Within AFQMC, triclinic lithium disulfide in P$\bar{1}$ is found to have an atomization energy per atom of 3.444 eV/atom. Within AFQMC, tetragonal cesium calcium hydride Cs$_{2}$CaH$_{4}$ in I4/mmm is found to have an atomization energy per atom of 2.266 eV/atom. Within AFQMC, tetragonal Be$_{2}$GeSiP$_{4}$ in I$\bar{4}$ is found to have an atomization energy per atom of 4.145 eV/atom. Al2SSe2 in Cm was studied in AFQMC, where its atomization energy per atom equals 4.209 eV/atom. Within AFQMC, tetragonal B$_{4}$CO$_{4}$ in I$\bar{4}$ is found to have an atomization energy per atom of 6.630 eV/atom. monoclinic ordered Sr$_{0.5}$Ca$_{0.5}$O$_{2}$ in C2 was studied in AFQMC, where its atomization energy per atom equals 4.529 eV/atom. Within AFQMC, tetragonal beryllium sulfide in P4$_{2}$/mnm is found to have an atomization energy per atom of 4.519 eV/atom. In the lab, BeS (zincblende, F-43m) shows a cohesive energy of 200.8 kcal/mol. Within AFQMC, antifluorite dimagnesium carbide is found to have an atomization energy per atom of 3.408 eV/atom. Within AFQMC, rhombohedral CsRbHCl in R3m is found to have an atomization energy per atom of 2.562 eV/atom. monoclinic CuBTeSe in Cc was studied in AFQMC, where its atomization energy per atom equals 3.728 eV/atom. Within AFQMC, tetragonal potassium azide is found to have an atomization energy per atom of 3.955 eV/atom. orthorhombic Li$_{2}$SOH$_{2}$ in Pmn2$_{1}$ was studied in AFQMC, where its atomization energy per atom equals 3.572 eV/atom. Within AFQMC, orthorhombic ordered AlP$_{0.5}$Sb$_{0.5}$ in Pmc2$_{1}$ is found to have an atomization energy per atom of 3.855 eV/atom. monoclinic barium tin sulfide BaSnS$_{2}$ in Pm was studied in AFQMC, where its atomization energy per atom equals 4.348 eV/atom. B2Al2NP3 in C2 was studied in AFQMC, where its atomization energy per atom equals 4.799 eV/atom. orthorhombic rubidium sodium hydride RbNa$_{2}$H$_{3}$ in Immm was studied in AFQMC, where its atomization energy per atom equals 1.962 eV/atom. Within AFQMC, monoclinic Ba$_{2}$H$_{2}$Br$_{3}$Cl in Pm is found to have an atomization energy per atom of 3.756 eV/atom. tetragonal Li$_{2}$Bi$_{2}$O$_{2}$SSe in P4mm was studied in AFQMC, where its atomization energy per atom equals 3.674 eV/atom. tetragonal beryllium zinc oxide BeZn$_{3}$O$_{4}$ in I$\bar{4}$2m was studied in AFQMC, where its atomization energy per atom equals 4.334 eV/atom. SrLiAs in P-6m2 was studied in AFQMC, where its atomization energy per atom equals 3.154 eV/atom. monoclinic SnTeS$_{4}$ in P2/m was studied in AFQMC, where its atomization energy per atom equals 3.131 eV/atom. Within AFQMC, trigonal rubidium lithium cadmium oxide RbLiCdO$_{2}$ in P3m1 is found to have an atomization energy per atom of 3.271 eV/atom. Be4SeS3 in I4mm was studied in AFQMC, where its atomization energy per atom equals 4.243 eV/atom. monoclinic strontium magnesium tin nitride SrMg$_{3}$SnN$_{4}$ in Cm was studied in AFQMC, where its atomization energy per atom equals 3.994 eV/atom.